{"formula": "KHf4N5", "sg": "R-3m", "xc": "r²SCAN+rVV10", "modulus of rigidity (G) [GPa]": 111, "E [GPa]": 277}
{"formula": "Li2Cr2O7 (lithium dichromate)", "sg": "P-1", "case": "(10-1) surface", "xc": "r²SCAN+rVV10", "remark": "about 0.7 eV less on a face of like energy; a learned potential puts a cut that couldn't be used 0.12 J/m² lower", "electron affinity χ from a semilocal functional [eV]": 5.97, "depth of the valence band maximum below the vacuum level in semilocal DFT [eV]": 8.59}
{"formula": "Li8MgNi", "sg": "R-3m", "xc": "r²SCAN", "mean atomic volume [Å3/atom]": 19.4}
{"formula": "LiMgB15C3N12", "sg": "P-3", "xc": "r²SCAN", "mass density [g/cm³]": 2.18, "energy above the lowest-energy combination of other phases [meV per atom]": 57, "cohesive energy of the solid [eV/atom]": 6.57}
{"formula": "Cs4Tl2PbHg8CdS16", "sg": "F222", "xc": "r²SCAN", "ΔE_f [eV/atom]": -0.54}
{"formula": "Nb2CoOsSn2", "sg": "I-42d", "case": "(101) surface", "xc": "r²SCAN", "workfunction [eV]": 4.26}
{"formula": "Cd7Sb2Te4", "sg": "C2/c", "xc": "G0W0 from r²SCAN (with r²SCAN's spin-orbit coupling added)", "computed min. direct gap (G0W0, incl. SOC) [eV]": 0.78, "computed ΔE_g (direct minus fundamental, SOC-corrected G0W0) [eV]": 0.00}
{"formula": "ordered BeTe0.2S0.8", "sg": "P21", "xc": "HSE", "computed minimum direct band gap [eV]": 4.13, "mass density [g/cm³]": 3.18, "energy above the lowest-energy combination of other phases [meV per atom]": 58}
{"formula": "CrBO3 (chromium(III) borate)", "sg": "R-3c", "case": "(10-14) surface, slab: large", "xc": "the study of adsorption in HSE06 (starting from r²SCAN's structures)", "OH adsorption energy (HSE06) [eV]": 1.17}
{"formula": "Rh4CuZn5", "sg": "P4/m", "xc": "r²SCAN", "mass density [g/cm³]": 10.12, "energy above the lowest-energy combination of other phases [meV per atom]": 4, "cohesive energy of the solid [eV/atom]": 3.72, "density of states at the Fermi energy [per eV per atom]": 0.37}
{"formula": "Th2MoTc2CoSi4(103) slab", "sg": "Ibam", "xc": "r²SCAN", "workfunction [eV]": 4.04}
{"formula": "Nb4XeF22", "sg": "P1", "xc": "r²SCAN+rVV10", "magnetic moment [μ_B/atom]": 0.00}
{"formula": "BaAl2Te4", "sg": "I422", "xc": "r²SCAN+rVV10", "mass density [g/cm³]": 4.73, "energy above the lowest-energy combination of other phases [meV per atom]": 9, "cohesive energy of the solid [eV/atom]": 3.85}
{"formula": "ordered RhIn0.5Ga0.5", "sg": "P4/mmm", "xc": "r²SCAN+rVV10", "modulus of rigidity (G) [GPa]": 79, "E [GPa]": 208}
{"formula": "LiBa24Sb6I29(010) slab", "sg": "Cm", "xc": "r²SCAN", "surface formation energy [J m-2]": 0.31}
{"formula": "HfRuTe", "sg": "F-43m", "xc": "DD-r²SCANH with spin-orbit coupling", "computed bandgap [eV]": 0.76}
{"formula": "K2SrAl4Si4", "sg": "I4/mmm", "xc": "r²SCAN+rVV10", "mass density [g/cm³]": 2.58, "energy above the lowest-energy combination of other phases [meV per atom]": 33, "cohesive energy of the solid [eV/atom]": 3.68, "density of states at the Fermi energy [per eV per atom]": 0.22}
{"formula": "Hg17Te2", "sg": "P-3m1", "xc": "r²SCAN+rVV10", "ΔE_f [eV/atom]": 0.02}
{"formula": "MnCr7N16", "sg": "P-6m2", "xc": "r²SCAN", "ΔE_f [eV/atom]": -0.28}
{"formula": "Ru3Zn2(0001) slab", "sg": "P-3m1", "xc": "r²SCAN", "workfunction [eV]": 4.54}
{"formula": "GdCu5In", "sg": "R-3m", "case": "(0001) surface", "xc": "r²SCAN", "surface formation energy [J m-2]": 1.37}
{"formula": "Th3Os4Si4", "sg": "I-43m", "xc": "r²SCAN", "computed bandgap [eV]": 0.00}
{"formula": "Rb2Ir2PtGe3", "sg": "Pmmn", "xc": "r²SCAN", "mean atomic volume [Å3/atom]": 26.3}
{"formula": "SiOS", "sg": "Pnma", "xc": "rev-vdW-DF2", "mean atomic volume [Å3/atom]": 18.1}
{"formula": "Zr4Tc7Ge6", "sg": "Im-3m", "xc": "r²SCAN", "mean atomic volume [Å3/atom]": 16.3}
{"formula": "MgCdHf2N4", "sg": "P2/c", "xc": "r²SCAN", "hydrogenic donor binding energy [meV]": 1.0, "a_B* of a hydrogen-like donor [angstrom]": 78.0, "static permittivity ε_s in the screened Coulomb potential of a point charge": 87.3}
{"formula": "TiW3(210) slab", "sg": "Fm-3m", "xc": "r²SCAN", "workfunction [eV]": 4.17}
{"formula": "Hf26Ta2Mo4C19N13", "sg": "P4/mmm", "case": "neutral N vacancy, N-rich", "xc": "r²SCAN", "E_form [eV]": 0.72}
{"formula": "Ba4MnIr4Cu", "sg": "P2/m", "xc": "r²SCAN", "ΔE_f [eV/atom]": -0.22}
{"formula": "CsZr3CoAs2S2", "sg": "R-3m", "xc": "r²SCAN", "mass density [g/cm³]": 5.90, "energy above the lowest-energy combination of other phases [meV per atom]": 43, "cohesive energy of the solid [eV/atom]": 5.14}
{"formula": "KMg4P3(10-14) slab", "sg": "R-3m", "xc": "r²SCAN", "surface formation energy [J m-2]": 0.55}
{"formula": "Y2ScTiGe2", "sg": "P42/mmc", "xc": "r²SCAN", "magnetic moment [μ_B/atom]": 0.51}